According to r2SCAN+rVV10, the band of the Ti-O stretch of O bonded to two Al and Ti (mixed with the Al-O stretch of O bonded to two Al and Ti; one mode per cell) at the reacting site after the step O-SiMe3* + TiCl4 → O-TiCl3* + SiMe3Cl (earlier: SiMe3(NMe2) binds at O-H and loses NMe2 as HNMe2) on hydroxyl-covered (0001) face of alpha-Al2O3 with 15.3 bridged OH groups/nm² (1.4 nm² cell) (remark: the product may have lower forms) has a mean bond length ⟨r⟩ of the stretching bonds of 1.819 Å, a longitudinal Cartesian force constant between the bonded atoms of 15.4 eV/Å² and a contribution of the assigned motion to the band of 55 %.

According to DFT-r2SCAN, interstitial O near the Al2O3/In0.5Ga0.5As(001) interface, the In0.5Ga0.5As being As-terminated (8.6 Å into the In0.5Ga0.5As from interface 1, the upper As-terminated (001) face of In0.5Ga0.5As against Al2O3, bonded to 1 As + 1 Ga at charge 0, bonded to 2 Ga + 2 In at charge -2, Fermi level at the VBM of In0.5Ga0.5As, against O2 molecules) (remark: one site in one model; its depth differs with its charge; not checked against measurements) has a formation energy of the defect with charge q = -2 of 0.29 eV.

At the LAK on r2SCAN geometries level, an O atom (of a hydroxyl; neighbours Ga at 1.84 Å (which has 4 O), Zn at 2.03 Å (4 O); H at 0.987 Å; 0.99 Å from the defect) at interstitial H (charge +1; as a hydroxyl; nearest metals Zn at 2.3 Å, Zn at 2.4 Å, Zn at 2.4 Å, Ga at 2.6 Å and Zn at 3.1 Å) in a-GaZnO (Ga:Zn = 1:5) (remark: such values missed their lab check; a learned potential made the glass; includes a lasting rearrangement of the glass; the sign means little, as η is near 1) shows an oxygen-17 quadrupolar coupling C_Q of -5.87 MHz and a η (EFG) of 0.83.

According to DFT-r2SCAN, La incorporated on the Ti sublattice (LaTi) in rhombohedral BTO [R3m, no. 160] has a net atomic charge of La from Bader analysis, defect charge state +1 of 2.06 e.

At the LAK on r2SCAN geometries level, an O atom (bonded to 3 Ga; 3.49 Å from the defect) at interstitial H (charge -1; as a hydroxyl; nearest metals Ga at 2.4 Å, In at 2.8 Å, Ga at 2.9 Å, Ga at 3.1 Å and Ga at 3.4 Å) in a-InGaO (In:Ga = 1:2) (remark: such values missed their lab check; a learned potential made the glass; metals trap two of the electrons, and in HSE06 such forms are almost never as stable as charge +1) shows an oxygen-17 quadrupolar coupling C_Q of 5.79 MHz.

According to DFT-r2SCAN, an O atom (bonded to 2 In and 2 Zn; 3.76 Å from the defect) at interstitial H (charge +1; as a hydroxyl; nearest metals Zn at 2.3 Å, Zn at 2.4 Å, In at 2.6 Å, In at 2.8 Å and In at 2.9 Å) in a-InZnO (In:Zn = 1:3) (remark: such values missed their lab check; a learned potential made the glass; the sign means little, as η is near 1) has an oxygen-17 quadrupolar coupling C_Q of 2.55 MHz and a η (EFG) of 0.98.

According to r2SCAN with HSE06 band edges, Si at an interstitial site (Si_i) in cubic ordered In0.25Al0.75As [P-43m, no. 215] (an ordered alloy, in the growth that favours it most, with chemical potentials relative to the elements of 0 eV for Si) (remark: a lower state may be missing; an unsure finite-size correction; not checked against measurements) has a formation energy at the VBM for charge state +3 of 1.79 eV.

At the TASK level, Nb on Hf's site near the interface of amorphous HfO2 on amorphous InGaZn4O7 (0.8 Å into the amorphous HfO2 from interface 1, at a site bonded to 5 O) (remark: one site in one model; shallow levels aren't counted; includes a wider rearrangement of the stack) shows a stable charge q between the valence and conduction band edges of a-InGaZn4O7 of 1 e.

At the r2SCAN+rVV10//rev-vdW-DF2 level, the reaction Si3H8* → SiH3SiH2* + SiH3* on Ni/Si-terminated NiSi(111) precovered with 1.3 iPr-amd per nm² (1.54 nm² cell, iPr-amd: N,N'-diisopropylacetamidinate) (remark: the same calculation in rev-vdW-DF2 missed its lab check on clean surfaces' barriers; an adsorbed state may be short-lived; only a state on top of the layer, and a chemisorbed one may have been missed; it may split as it lands; the layer rearranges into a higher form than its reference, and a lower one may exist) shows an ETS − EIS, with the adsorbed reactant as initial state of 0.19 eV.

At the r2SCAN molecular dynamics level, the recoil ejection of F from the surface of molybdenum (110) (clean starting surface, added fluorine coverage 3.6 nm⁻²) (kick along the outward normal to the F atom, which has 3 F-Mo bonds to the surface and is outermost, 0.84 nm² cell at 0 K) (remark: this method missed its lab check on differences between elements' cohesive energies; the fragment may still share charge with the slab where its flight was stopped; from the kinematics of one elastic head-on hit from behind, so not a sputtering threshold) shows a lowest helium ion kinetic energy that can impart the threshold recoil of 9.65 eV, a lowest neon ion kinetic energy that can impart the threshold recoil of 5.55 eV, a lowest argon ion kinetic energy that can impart the threshold recoil of 6.35 eV, a lowest krypton ion kinetic energy that can impart the threshold recoil of 9.20 eV, a lowest xenon ion kinetic energy that can impart the threshold recoil of 12.6 eV and an electron beam energy at the knock-on threshold of 46.0 keV.

At the optB88-vdW//rev-vdW-DF2 level, the dissociation of adsorbed HCOOH to adsorbed HCOO and H on Ir(111) with 3.1 preadsorbed acetylacetonate ligands per nm² (1.61 nm² cell, acac: acetylacetonate) (remark: the same calculation in rev-vdW-DF2 missed its lab check on clean surfaces' barriers; the layer has a lower arrangement that the search missed; counts from the reactant's rearranged layer; the top may be too high, as its layer is in a higher form than the reactant's; the search may have missed a lower arrangement of the layer; it binds differently on the clean surface; the clean surface's cell may differ in width) shows a ΔETS relative to the clean surface (gas-phase reference for both) of 0.53 eV.

At the DFT-r2SCAN level, Si on Ge's site next to interstitial O in diamond-cubic Ge [Fd-3m] (at the measured lattice, charge 0, Cs symmetry, atom: the defect's Si, with 1 O and 3 Ge as neighbours) shows a highest single-atom vibrational wavenumber with all other atoms frozen of 587 cm⁻¹, a ν̃_E (intermediate-stiffness axis, all other atoms fixed) of 379 cm⁻¹ and an Einstein wavenumber along the softest principal axis (all other atoms fixed) of 368 cm⁻¹.